Calculated properties

crystal; system; theory; remark; result
(0001) surface of β-Si3N4 with NH2 and NH coverages of 6.0 and 6.0 nm⁻²; "N atom (in a molecule with no bond to the surface; bonded to H, N and C; donating an H bond to N) of intact adsorbed benzotriazole, adsorption density 0.67 nm⁻²"; r2SCAN ΔSCF on r2SCAN+rVV10 geometries; its lab check passed, but had no case like this; "N 1s BE (vs. E_vac of the adsorbate-free surface, one-point calibration to experiment) 404.66 eV; N 1s BE shift from the substrate signal 4.24 eV; initial-state contribution to the N 1s core-level shift relative to the substrate peak 3.65 eV; final-state (screening) contribution to the N 1s binding energy shift from the substrate line 0.59 eV"
amorphous SiO2 with 4.1 Si-CH3 groups/nm²; N atom (bonded to O and Si of the surface) of adsorbed atomic N, adsorption density 0.69 nm⁻²; HSE06 ΔSCF on r2SCAN+rVV10 geometries; "its lab check passed, but had no case like this; one small patch, and a learned potential made the glass; at best metastable, as a reacted form is lower; a bond of the surface opens; less sure, as electrons probably drifted into a level that the hole pulls down; about the mean of a spin-split line"; N 1s BE (vs. E_vac of the adsorbate-free surface, one-point calibration to experiment) 404.94 eV